Simulation summary

1. dissociation of Si(CH₃)₃(OC(CH₃)(CHC(CH₃)(O)))* into acac* and Si(CH₃)₃* on the Co(0001) surface, acac: acetylacetonate: harmonic transition-state theory on RPBE//rev-vdW-DF2 (remark: the reactant is unbound in this method, so this means little) log10(k_1/s⁻¹), forward step, T = 200 °C -2.0, log10(k_1/s⁻¹), forward step, T = 300 °C 0.4, log10(k_1/s⁻¹), forward step, T = 400 °C 2.2
2. step 1,3-cyclohexadiene* → cyclo[CH₂CHCHCHCHCH]* + H* on Mo(110) bearing a precoverage of 10.7 F atoms per nm², 1.12 nm² cell, chd: 1,3-cyclohexadiene: harmonic transition-state theory on r2SCAN+rVV10//rev-vdW-DF2 (remark: the same calculation in rev-vdW-DF2 missed its lab check on clean surfaces' barriers; the layer rearranges into a higher form than its reference, and a lower one may exist; the layer has a lower arrangement that the search missed; may be too fast, as any rise to the separated fragments isn't counted) log10(k_1/s⁻¹), forward step, T = 200 °C 11.7, log10(k_1/s⁻¹), forward step, T = 300 °C 12.0, log10(k_1/s⁻¹), forward step, T = 400 °C 12.2
3. Al(acac)I2* → Al(acac)I* + I* on the Al/Ir-terminated IrAl(110) surface, acac: acetylacetonate: harmonic transition-state theory on RPBE//rev-vdW-DF2 log10(k_1/s⁻¹), forward step, T = 200 °C 11.3, log10(k_1/s⁻¹), forward step, T = 300 °C 11.5, log10(k_1/s⁻¹), forward step, T = 400 °C 11.7, log10 of the site-normalized backward rate constant in s⁻¹ at unit coverages, 300 °C 4.4, log10 of the reactive uptake coefficient per gas-surface collision at T = 300 °C -9.3
4. reaction Co(acac)3* → Co(CH3C(O)CHC(CH2)O)(acac)2* + H* on Co/Si-terminated CoSi(100) precovered with 5.1 Cl per nm², 1.56 nm² cell, acac: acetylacetonate: harmonic transition-state theory on rev-vdW-DF2 (remark: this method missed its lab check on clean surfaces' barriers; may be too fast, as any rise to the separated fragments isn't counted) log10(k_1/s⁻¹), forward step, T = 200 °C -8.5, log10(k_1/s⁻¹), forward step, T = 300 °C -5.6, log10(k_1/s⁻¹), forward step, T = 400 °C -3.6, log10 of the probability of reaction per impinging gas molecule at 300 °C, provided the layer does not block it -19.0
5. elementary step CO* → C* + O* on Ti₅Si₃(0001) (Si/Ti-terminated): harmonic transition-state theory on optB88-vdW//rev-vdW-DF2 (remark: the same calculation in rev-vdW-DF2 missed its lab check on barriers; the program warned about an electronic state) log10(k_1/s⁻¹), forward step, T = 200 °C 3.9, log10(k_1/s⁻¹), forward step, T = 300 °C 5.6, log10(k_1/s⁻¹), forward step, T = 400 °C 6.7, log10 of the reactive uptake coefficient per gas-surface collision at T = 300 °C 0.0
6. CCC(a) → C2(a) + C(a) on the nickel (111) surface: harmonic transition-state theory on optB88-vdW//rev-vdW-DF2 (remark: the same calculation in rev-vdW-DF2 missed its lab check on barriers; the surface itself rearranges) log10(k_1/s⁻¹), forward step, T = 200 °C -2.4, log10(k_1/s⁻¹), forward step, T = 300 °C 0.2, log10(k_1/s⁻¹), forward step, T = 400 °C 2.1
7. reaction ZrCpCl3* + H* → ZrCl3* + CpH* on Si-terminated ZrSi2(021) (axes c < a < b): harmonic transition-state theory on RPBE//rev-vdW-DF2 (remark: the saddle is only one stage's, and another may be higher; DFT didn't follow the whole path) base-10 logarithm of the per-site forward rate constant in s⁻¹ at 200 °C and unit coverages -8.1, base-10 logarithm of the per-site forward rate constant in s⁻¹ at 300 °C and unit coverages -4.3, base-10 logarithm of the per-site forward rate constant in s⁻¹ at 400 °C and unit coverages -1.5, log10 of the site-normalized backward rate constant in s⁻¹ at unit coverages, 300 °C 0.0
8. surface reaction CH₃CH₂OH_ads → CH₂CH₂OH_ads + H_ads on Ir(111) with 2.9 × 10¹⁴ cm⁻² of preadsorbed PF₃, 1.03 nm² cell: harmonic transition-state theory on r2SCAN+rVV10//rev-vdW-DF2 (remark: the same calculation in rev-vdW-DF2 missed its lab check on clean surfaces' barriers) log10(k_1/s⁻¹), forward step, T = 200 °C 6.8, log10(k_1/s⁻¹), forward step, T = 300 °C 7.6, log10(k_1/s⁻¹), forward step, T = 400 °C 8.2, log10 of the site-normalized backward rate constant in s⁻¹ at unit coverages, 300 °C 5.6
9. the reaction SiH2I2* → SiHI2* + H* on Ru/Si-terminated CsCl-type RuSi(110) precovered with 2.1 tmm per nm², 0.97 nm² cell, tmm: trimethylenemethane: harmonic transition-state theory on RPBE//rev-vdW-DF2 (remark: the surface itself rearranges; the layer rearranges into a higher form than its reference, and a lower one may exist; it may split as it lands; the barrier may be too low, as DFT didn't follow the whole path; the reactant is unbound in this method, so this means little) log10(k_1/s⁻¹), forward step, T = 200 °C 12.2, log10(k_1/s⁻¹), forward step, T = 300 °C 12.4, log10(k_1/s⁻¹), forward step, T = 400 °C 12.5
10. reaction Ni(CH2CHCH2)(Cp)* → Ni(Cp)* + CH2CHCH2* on Al/Ni-terminated NiAl(110) precovered with 10.7 H per nm², 0.94 nm² cell: harmonic transition-state theory on r2SCAN+rVV10//rev-vdW-DF2 (remark: the same calculation in rev-vdW-DF2 missed its lab check on clean surfaces' barriers; DFT didn't follow the whole path; may be too fast, as any rise to the separated fragments isn't counted) log10(k_1/s⁻¹), forward step, T = 200 °C 3.2, log10(k_1/s⁻¹), forward step, T = 300 °C 4.8, log10(k_1/s⁻¹), forward step, T = 400 °C 5.9, log10 of the probability of reaction per impinging gas molecule at 300 °C, provided the layer does not block it -7.0
11. reaction AlH(N(CH3)2)* → AlH* + N(CH3)2* on Al-terminated D023-ZrAl3(110): harmonic transition-state theory on RPBE//rev-vdW-DF2 log10(k_1/s⁻¹), forward step, T = 200 °C 6.6, log10(k_1/s⁻¹), forward step, T = 300 °C 7.9, log10(k_1/s⁻¹), forward step, T = 400 °C 8.7, log10 of the site-normalized backward rate constant in s⁻¹ at unit coverages, 300 °C 6.7
12. the reaction H2O* + O* → 2 OH* on Rh(111) precovered with 11.9 O per nm², 1.01 nm² cell: harmonic transition-state theory on optB88-vdW//rev-vdW-DF2 (remark: the same calculation in rev-vdW-DF2 missed its lab check on clean surfaces' barriers; the layer rearranges into a higher form than its reference, and a lower one may exist) base-10 logarithm of the per-site forward rate constant in s⁻¹ at 200 °C and unit coverages 4.7, base-10 logarithm of the per-site forward rate constant in s⁻¹ at 300 °C and unit coverages 6.1, base-10 logarithm of the per-site forward rate constant in s⁻¹ at 400 °C and unit coverages 7.1, log10 of the site-normalized backward rate constant in s⁻¹ at unit coverages, 300 °C 13.1